* Hg6S4SeTe [P3m1, no. 156]: PET-OMat-S (machine-learned potential) frequency of the lowest Γ-point optical mode (negative values denote imaginary frequencies) 14.74 cm⁻¹
* CdGaSbSe [R3m, no. 160]: vdW-DF2 frequency of the lowest Γ-point optical mode (negative values denote imaginary frequencies) 37.11 cm⁻¹
* Ni-Au compound NiAu8 [I4/mmm, no. 139]: PET-OMat-S (machine-learned potential) frequency of the lowest Γ-point optical mode (negative values denote imaginary frequencies) 50.89 cm⁻¹
* La-Cu-Zn compound La3Cu2Zn4 [C2/m, no. 12]: PBEsol frequency of the lowest Γ-point optical mode (negative values denote imaginary frequencies) 27.42 cm⁻¹
* LiBrF6 [R-3m]: LDA frequency of the lowest Γ-point optical mode (negative values denote imaginary frequencies) -224.6 cm⁻¹
* Tl4HClBr2 [P2/m, no. 10]: r2SCAN frequency of the lowest Γ-point optical mode (negative values denote imaginary frequencies) -144.4 cm⁻¹
* BaCaPH [P6_3mc, no. 186]: optB88-vdW frequency of the lowest Γ-point optical mode (negative values denote imaginary frequencies) 59.76 cm⁻¹
* Cu4Ag2Al9 [C2/m]: PET-MAD-S 1.6 (machine-learned potential) frequency of the lowest Γ-point optical mode (negative values denote imaginary frequencies) 79.36 cm⁻¹
* Pd-Au-In compound Pd4AuIn [C2/m, no. 12]: PBEsol frequency of the lowest Γ-point optical mode (negative values denote imaginary frequencies) 98.89 cm⁻¹
* tin manganese chromium oxide (SnMnCrO6) [P312, no. 149]: MACE-MPA-0 (machine-learned potential) frequency of the lowest Γ-point optical mode (negative values denote imaginary frequencies) 154.1 cm⁻¹
* ordered Mg0.2Cd0.8S0.6Se0.4 [R3m, no. 160]: PBEsol frequency of the lowest Γ-point optical mode (negative values denote imaginary frequencies) 26.13 cm⁻¹
* ordered LaCd0.5Zn0.5PO [P-4m2, no. 115]: PBEsol frequency of the lowest Γ-point optical mode (negative values denote imaginary frequencies) 55.17 cm⁻¹
* Cu-In-Sn compound Cu9InSn2 [P4/mmm, no. 123]: PET-OMat-S (machine-learned potential) frequency of the lowest Γ-point optical mode (negative values denote imaginary frequencies) 60.15 cm⁻¹
* magnesium cadmium selenide (MgCd2Se3) [P3m1, no. 156]: PBEsol frequency of the lowest Γ-point optical mode (negative values denote imaginary frequencies) 29.68 cm⁻¹
* cesium copper fluoride (CsCuF6) [R-3, no. 148]: PET-MAD-S 1.6 (machine-learned potential) frequency of the lowest Γ-point optical mode (negative values denote imaginary frequencies) 68.50 cm⁻¹
* C18H8N4O2 [P2_1/c, no. 14]: HSE06+D3(BJ) (remark: doubtful: the cell isn't fully relaxed) frequency of the lowest Γ-point optical mode (negative values denote imaginary frequencies) 24.92 cm⁻¹